Simulation summary

| Crystal | Space group | Functional | Remark | Enthalpy of mixing ΔH_mix from the Cmmm end members W2MoO9 and W2MoS9 [meV/atom] |
|---|---|---|---|---|
| W2MoS6O3 | Cmmm | PET-MAD-S 1.6 (machine-learned potential) | doubtful: the cell and its end members may not have kept one structure | 4.407 |